compound & space group & system & functional & remark & result \\
\hline
ZnEt2 adsorbed on a free monolayer of WSe2 & - & coverage 0.66 × 10¹⁴ cm⁻², molecular state & r²SCAN+rVV10 & - & net Bader charge on the adsorbate -0.02 e; vacuum level shift on adsorption -0.03 eV \\
Cl⁻ production by DEA to gas-phase SOCl with SO as the neutral fragment & - & - & r²SCAN-D4//ωB97X-D3(BJ) & not checked against measurements & thermochemical threshold energy at 0 K -1.11 eV \\
H$_2$S at bare θ-TaN(0001) with Ta termination & - & coverage 1.12 × 10¹⁴ cm⁻², molecular state & RPBE & the surface is metastable, as it has a lower form; at best metastable, as a reacted form is lower in r2SCAN+rVV10 & shortest bond from adsorbate S to surface Ta 2.50 Å \\
Ca-substituted perovskite SrTiO$_3$ (4 Ca on Sr sites per 8 formula units) & - & (110) film in coherent epitaxy on SrRuO$_3$, one quasi-random atomic arrangement of symmetry P1 & PBEsol & not checked against measurements; functionals give different space groups; for one orientation of the dopants & calculated band gap 2.09 eV \\
the gas-phase dissociative electron attachment e⁻ + BCl3(py) → BCl3⁻ + pyridine & - & py: pyridine & B2GP-PLYP-D3(BJ)//ωB97X-D3(BJ) & not checked against measurements & thermochemical threshold energy at 0 K 0.68 eV \\
wurtzite GaN containing 33.3 at.% scandium relative to total cations & - & (0001) film, biaxial strain ε = -2%, one quasi-random cation arrangement in a Ga$_{32}$Sc$_{16}$N$_{48}$ cell & r²SCAN+rVV10 & - & mean Born effective charge of Ga (perpendicular to c) 2.68 e; mean Born effective charge of Ga (along c) 2.80 e; mean Born effective charge of Sc (perpendicular to c) 3.07 e; mean Born effective charge of Sc (along c) 3.21 e; mean Born effective charge of N (perpendicular to c) -2.81 e; mean Born effective charge of N (along c) -2.94 e \\
Hf(OH)$_3$–OHf(OH)$_3$ + H$_3$O⁺(aq) (Hf–O acid hydrolysis, HfO$_2$ cluster model) & - & no further explicit waters, etchant at 1 mol/L, hydrolysis & ωB97M-V/SMD//B3LYP-D4 & this method missed its lab check; includes the metal's uptake of water; the metal may hold too few waters; with so few waters the separated reactants lie too high, so the etchant seems too reactive; forms with a further bridge, which can be much lower, were left out & Gibbs energy of the reactant complex relative to the separated reactants (25 °C) -92.6 kJ/mol; Gibbs energy of the transition state relative to the separated reactants (Hf-O breaks, 25 °C) -25.6 kJ/mol; Gibbs energy of the product complex relative to the separated reactants (25 °C) -29.2 kJ/mol \\
gaseous TiCl2(OH) & - & name: dichloro(hydroxo)titanium & ωB97X-D3(BJ) & - & Ti-Cl distance (center to ligand) 2.216 Å; Ti-O distance 1.763 Å; Cl-Ti-Cl angle 120 degrees; Cl-Ti-O angle 120 degrees \\
the gas-phase dissociative ionization e⁻ + TiO(OH)2 → TiO(OH)⁺ + OH + 2 e⁻ & - & - & PBE0-D3(BJ)//ωB97X-D3(BJ) & not checked against measurements & thermochemical threshold energy at 0 K 12.29 eV \\
the aqueous reaction HF + SiH2(OH)(SiH3) → SiH2F(OH) + SiH4 & - & undissociated molecules at 1 mol/L in pure water, no explicit solvent & ωB97M-V/C-PCM//B3LYP-D4 & checked against only a few measurements & Gibbs energy of reaction at 25 °C -154.7 kJ/mol \\
amorphous indium-zinc oxide (1:1 In:Zn) & - & Zn atom (neighbours O at 1.95, 1.99 and 2.05 Å; H at 1.64 Å; nearest metal In at 2.87 Å; 1.64 Å from the defect) at interstitial H (charge -1; as H on metal; nearest metals Zn at 1.6 Å, In at 2.1 Å, In at 2.3 Å, Zn at 2.6 Å and Zn at 3.1 Å) & LAK ΔSCF on r²SCAN geometries & not checked against measurements; a learned potential made the glass; usually not the lowest form at this charge; includes a lasting rearrangement of the glass; without the cell's charged background, about 0.2 eV higher per unit of positive charge & core-level Zn 2p binding-energy shift (relative to its element's mean in the defect-free film) 0.40 eV \\
zinc blende SiGe & - & V$_{Ge}$–F$_{i}$ pair, ordered compound, not a random alloy, M$_{tot}$(q = -1) = 2 μB, M$_{tot}$(q = -2) = 1 μB & DD-r²SCAN & the spin is unsure & transition level above valence band (-1/-2) 1.00 eV; transition level below conduction band (-1/-2) 0.09 eV \\
single Fe atom on freestanding monolayer 1H-WS$_2$ with one W and its six coordinating S atoms removed & - & - & RPBE on r²SCAN+rVV10 geometries & the same calculation in r2SCAN+rVV10 missed its lab check; the empty opening is metastable & binding energy (at its deepest site, against the free atom, positive if bound) 5.74 eV; energy relative to an adatom on the pristine sheet (at its deepest site) -4.52 eV \\
amorphous mixed oxide of indium, gallium and zinc in the atomic proportions 1:3:2 & - & Ga atom (bonded to 4 O; 3.08 Å from the defect) at an O vacancy holding one H (charge -1; as H on metal; the missing O was bonded to 2 Ga and 1 Zn; nearest metals Zn at 1.9 Å, Ga at 2.0 Å, Ga at 2.7 Å, Ga at 3.2 Å and In at 3.4 Å) & LAK on r²SCAN geometries & such values missed their lab check; a learned potential made the glass; metals trap two of the electrons, and in HSE06 such forms are almost never as stable as charge +1 & quadrupole coupling C_Q of ⁷¹Ga 28.5 MHz \\
amorphous In-Ga-Zn oxide (In:Ga:Zn = 4:1:1) & - & In atom (bonded to 5 O; 2.26 Å from the defect) at interstitial H (charge +1; as a hydroxyl; nearest metals In at 2.3 Å, In at 2.6 Å, Zn at 2.6 Å, In at 2.6 Å and In at 2.8 Å) & r²SCAN & such values missed their lab check, which had only other elements; a learned potential made the glass; the sign means little, as η is near 1 & quadrupole coupling C_Q of ¹¹⁵In -192 MHz; field-gradient asymmetry η 0.94 \\
α-quartz GeO2 & P3121 & interstitial Cu, in the lowest form on its migration path & HSE06 & not checked against measurements & relaxation volume (charge +1, Fermi level at the valence band top) 9.3 Å³; relaxation volume (charge +1, Fermi level at the conduction band bottom) 18.3 Å³ \\
alpha-GeTe & - & Mo$_{Ge}$ & r²SCAN+rVV10 & - & Bader charge of the Mo atom (defect charge +1) 0.90 e \\
gaseous trimethylaluminium (AlMe3) & - & Al atom (bonded to 3 C), isolated molecule & HSE06 ΔSCF on r²SCAN+rVV10 geometries & its lab check passed, but lacked some of these elements; its calibration, in a metal, may not carry over & core-level Al 2p3/2 binding energy (from the vacuum level, calibrated to one measured line) 79.30 eV \\
two-atom system of uncharged Cl and Sc in free space & - & best candidate found for the electronic ground state & scalar-relativistic r²SCAN & - & highest occupied orbital energy (0.45 Å apart) -2.83 eV; highest occupied orbital energy (0.5 Å apart) -3.13 eV; highest occupied orbital energy (0.6 Å apart) -5.57 eV; highest occupied orbital energy (0.7 Å apart) -4.82 eV; highest occupied orbital energy (0.8 Å apart) -4.57 eV; highest occupied orbital energy (0.9 Å apart) -3.59 eV \\
monoclinic (P21/c) ZrO2 with Ba on 6.25% of the cation sites and compensating vacancies on 3.12% of the O sites & - & stress-free, one quasi-random Zr30Ba2O62 cell & LDA & not checked against measurements & mean optical permittivity 5.26 \\
C & Fd-3m, #227 & F$_{C}$, overall spin moment 1 μB when the defect charge is 0, 2 μB when it is -1 & DD-r²SCAN & may be a broken-symmetry spin state; such values missed their lab check & emission width at 0 K (electron capture at charge 0) 0.16 eV; emission width at 0 K (hole capture at charge -1) 0.18 eV \\
process e⁻ + Hf(OH)$_2$ → Hf(OH)⁻ + OH (DEA, gas phase) & - & - & B2GP-PLYP-D3(BJ)//ωB97X-D3(BJ) & not checked against measurements & thermochemical threshold energy at 0 K 5.80 eV \\
amorphous indium-gallium oxide (1:5 In:Ga) & - & O atom (bonded to 3 Ga at 1.85 to 1.94 Å), defect-free quenched configuration #2 & r²SCAN with semicore states & such values missed their lab check; a learned potential made the glass & quadrupole coupling C_Q of ¹⁷O 6.72 MHz \\
gas-phase DEA reaction e⁻ + AsS → As⁻ + S & - & - & r²SCAN-D4//ωB97X-D3(BJ) & not checked against measurements & thermochemical threshold energy at 0 K 3.26 eV \\